With HSE06, we obtain for Sn substituting for Ga, with H added, near the a-Al2O3/a-InGa3Zn2O8 interface (at a depth of 0.7 Å in amorphous InGa3Zn2O8 from interface 1) (remark: one site in one model; not checked against measurements) a binding energy (positive if bound) relative to a free H atom (charge +1 before and after) of 2.27 eV and a binding energy (positive if bound) relative to a free H atom (charge 0 before and after) of 3.62 eV.
With r2SCAN+rVV10, we obtain for an O atom (in C5H8O2; bonded to H and C; donating an H bond to O) of reacted acetylacetone (enol) (turned into C6H11O2 (with CH3 from the slab, on Si)) on α-cristobalite SiO2 (101) with a trimethylsiloxy grafting density of 2.4 nm⁻² and a surface OH density of 2.4 nm⁻² (coverage 0.61 × 10¹⁴ cm⁻²) (remark: one of several forms of this termination; other products may be lower) a bond length O-H of 0.98 Å, a bond length O-C of 1.36 Å, a hydrogen-bond length from H to its acceptor (donated to O) of 1.80 Å and a height above the adsorbate-free surface's top heavy atom of -2.5 Å.
With r2SCAN, we obtain for polar orthorhombic HfO2 with Ce substituting for 6.25% of the cations ((001) film, 0% biaxial strain, Hf30Ce2O64 SQS cell, single domain, axis 1 = long axis, axis 3 ∥ P (fluorite reference)) (remark: not checked against measurements) an elastic constant C44 of 94 GPa, an elastic constant C55 of 87 GPa and an elastic constant C66 of 128 GPa.
With r2SCAN+rVV10//rev-vdW-DF2, we obtain for O atom adsorbed on Rh(111) at a CO precoverage of 5.7 nm⁻² (surface cell area 1.57 nm²) (remark: the same calculation in rev-vdW-DF2 missed its lab check on clean surfaces; the slab's lower magnetic state isn't used) a formation energy (against H2O(g) and H2(g)) of 0.39 eV.
With r2SCAN, we obtain for a 180° domain wall on the (010) plane of Pca2_1 Hf0.5Zr0.5O2 (with the tetragonal pattern reversed and the polar layers in register, which is locally Pbca, cations ordered in planes that alternate along c, at +2% biaxial strain across the polar axis) (remark: not checked against measurements) a wall energy of 36 mJ/m², a barrier for the whole wall to move one step (with oxygen staying in its cation tetrahedron) of 606.3 mJ/m² and a change in polarization across the wall (with oxygen staying in its cation tetrahedron) of 86.3 μC/cm².
Calculations on one H2 molecule in non-crystalline silicon oxycarbide containing 9 atom % C but no H (simulation cell Si42C10O64) (transition state at the bottleneck of one cell, in a ring of 6 Si, 1 C and 5 O atoms, centered 1.72 Å from the nearest atom of the unperturbed glass, shortest contact H–O 2.18 Å) with r2SCAN+rVV10 (remark: the glass is a bond-switching model) yield a harmonic wavenumber of the guest with the glass held still (highest mode) of 4520 cm-1, a harmonic wavenumber of the guest with the glass held still (2nd highest mode) of 870 cm-1, a harmonic wavenumber of the guest with the glass held still (3rd highest mode) of 690 cm-1, a harmonic wavenumber of the guest with the glass held still (4th highest mode) of 480 cm-1 and a harmonic wavenumber of the guest with the glass held still (5th highest mode) of 330 cm-1.
With r2SCAN+rVV10//rev-vdW-DF2, we obtain for the reaction AlCpCl2* → AlCl2* + (Cp)* on Al/Co-terminated CoAl(110) (remark: this method puts whole depositions too far uphill; the slab's lower magnetic state isn't used) a reaction energy (each species adsorbed separately) of 0.46 eV.
With rev-vdW-DF2, we obtain for an ordered monolayer of the phosphonic acid C11H25O4P (R-PO(OH)2 → RPO3H* + ½ H2, R = 11-hydroxyundecyl) on clean Co(0001) (remark: this kind of calculation missed its lab check) a packing density with the lowest energy per molecule (out of 3.17, 3.81 and 4.76) of 4.76 molecules/nm².